titanium molybdenum nitride (TiMoN2) in P-6m2, No. 187 / PET-OMat-S (machine-learned potential) / wavenumber of the lowest-lying optical phonon at the Brillouin zone centre (negative if imaginary) 238.1 cm^-1
MgZn5O6 in R3 / GGA-PBE / orientationally averaged effective hole mass (harmonic average) 0.623 m₀
zirconium tantalum titanium silicide (ZrTaTi6Si8) in Pmm2, No. 25, under 8 GPa / GGA-PBEsol / volume per atom 14 Å³ per atom
intermetallic InAl4 in R-3m, No. 166 / PET-OMat-S (machine-learned potential) / elastic stiffness constant C44 7.52 GPa
manganese nickel oxide (Mn3Ni2O7) in Cmcm, No. 63 / PBE+U / net spin moment 1.3 μ_B/atom
Hf2N2O in P2, No. 3 / GGA-PBEsol / calculated Eg 2.0 eV
HfSTe, two-dimensional (2D) nanosheet, biaxial strain ε∥ = +2.4% / GGA-PBEsol / mean nearest-neighbour (NN) spacing 2.652 Å / vertical distance between the top and bottom atoms 3.112 Å / smallest first-neighbour distance of hafnium 2.534 Å / longest Hf bond length in the first coordination shell 2.534 Å
hafnium titanium tin sulfide (Hf2TiSnS8), two-dimensional (2D) nanosheet, +1% in-plane uniaxial strain perpendicular to the shortest lattice vector / GGA-PBE / E_vac − E_VBM 6.4 eV